Simulation summary

r2SCAN meta-GGA predicts that Ag₂Na (Fd-3m) has a real part of the relative permittivity at 633 nm of -14 and an Im(ε) at 633 nm of 6.6.
r2SCAN meta-GGA gives Zn₉Ca₃Ge₂ (Immm) a real part of the relative permittivity at 633 nm of -11 and an Im(ε) at 633 nm of 23.
r2SCAN meta-GGA predicts that AuSn5P4 (I4/mmm) has a real part of the relative permittivity at 633 nm of -15 and an Im(ε) at 633 nm of 32.
r2SCAN meta-GGA gives Zn₂AuCu (I4/mmm) a real part of the relative permittivity at 633 nm of -11 and an Im(ε) at 633 nm of 6.4.